Calculated properties

According to SevenNet-0 (machine-learned potential), Ta substituting for Ti in LiNbO3-type ZnTiO3 (space group R3c) (1 in 14) has a substitutional energy of 0.17 eV.
According to DFT (PBEsol), the (100) surface of HfCo2Al5 (space group I4/mmm) (7.9 Å film) has a calculated bandgap energy of 0.00 eV.
At the PET-OMat-S (machine-learned potential) level, CaYPt4In2 (space group P-6m2) (remark: without LO-TO splitting) shows a highest Γ-point phonon frequency of 204 cm^-1.
According to vdW-DF3-opt1, the (001) surface of Sc2TiO5 (space group Cmcm) (5.0 Å film) (remark: doubtful: it includes the strain energy of another functional's geometry) has a γ_surf of 1.60 J/m^2.
According to r2SCAN meta-GGA, a (1 0 0)-oriented Y4SiSe3 surface (space group I4/mmm) (film 8.6 angstroms in thickness) has a γ_surf of 0.65 J/m^2.
At the SOGGA level, the (010) surface of UCdO4 (space group Cmmm) (10.6 Å film) shows a CBM depth below vacuum of 4.59 eV.
According to DFT (PBEsol), a (1 0 0)-oriented Ti2Ni2CuAl5 surface (space group P4/mbm) (film 13.0 angstroms in thickness) has a γ_surf of 2.10 J/m^2.
According to HSE06+D3(BJ), a Se_{Te}× center (site 1 of 3) in ordered GaTe0.375Se0.125S0.5 (space group P1) (32-atom supercell) has a calculated largest Eg near the Fermi energy of 1.766 eV and a calculated occupied-unoccupied gap of 1.766 eV.
At the SG4 level, SrCuBi (space group P-6m2) shows a density of electronic states g(E) within roughly 0.4 eV on either side of the Fermi level of 0.290 states/eV per atom.
At the DFT (PBEsol) level, Yb3Ag2HgGe3 (space group Amm2) shows a ΔEf of -0.57 eV atom⁻¹.
At the r2SCAN meta-GGA level, W substituting for Zr in ZrTi4Co (space group P4/mmm) (1 in 4) shows a density of electronic states g(E) within roughly 0.4 eV on either side of the Fermi level of 1.064 states/eV per atom, a degree of spin polarisation around EF of 2.87 %, a total spin magnetic moment of the cell of 1.823 μ_B and a maximum atom-resolved spin moment of 1.211 μ_B.
At the DFT-LDA level, the (010) surface of Cs2PdTe2 (space group Immm) (16.4 Å film) (remark: doubtful: it includes the strain energy of another functional's geometry) shows a γ_surf of 0.39 J/m^2.